Within MS-B86bl, orthorhombic TaCoNi2 in Amm2, orthorhombic is found to have a calculated band-gap energy of 0.00 eV.
tetragonal ordered Sn0.5Si0.5As in I-42d, tetragonal was studied in HSE06, where its calculated band-gap energy equals 0.00 eV.
Within PBEsol, tetragonal MgC2 in P42/mnm, tetragonal (ε_biax = +3% in the (100) plane) is found to have an electron band mass of 0.44 m₀.
Within PBEsol, hexagonal TiMnAs in P-62m, hexagonal (120° spin configuration) is found to have an a-axis length of 6.333 Å, a lattice constant c of 3.491 Å, a crystal density of 7.303 g/cm³ and an average nearest-neighbor distance of 2.446 Å.